Simulation summary

Cu2Al2Se3Te (space group C2), -0.8% uniaxial strain along [100]
functional: GGA-PBE
longest distance from Al to its first shell of neighbours: 2.624 Å
mean transverse strain: 0.270 %

Y2AlSi2 (space group No. 71)
functional: r²SCAN
longest distance from Al to its first shell of neighbours: 2.624 Å

Ga3Al3AsP5 (space group P1), at 1 GPa
functional: GGA-PBE
longest distance from Al to its first shell of neighbours: 2.448 Å
change in volume: -1.258 %

YInGa2Al2P6 (space group Cm), -2.4% biaxial strain in the (010) plane
functional: GGA-PBEsol
longest distance from Al to its first shell of neighbours: 2.429 Å
strain normal to the (010) plane: 2.045 %

Ga3AlAs4 (space group No. 38), pressure: 2 GPa
functional: GGA-PBE
longest distance from Al to its first shell of neighbours: 2.460 Å
change in volume: -2.876 %

Co2Au2In3Al3 (space group No. 6), under biaxial strain of +1.2% in the (001) plane
functional: GGA-PBE
longest distance from Al to its first shell of neighbours: 2.960 Å
strain normal to the (001) plane: -1.347 %

In3Ga2AlSb6 (space group No. 8), under biaxial strain of +0.75% in the (001) plane
functional: GGA-PBEsol
longest distance from Al to its first shell of neighbours: 2.721 Å
strain normal to the (001) plane: -0.462 %

AlB2N3 (space group Cmc21), at 4 GPa
functional: r²SCAN
longest distance from Al to its first shell of neighbours: 1.851 Å
change in volume: -1.323 %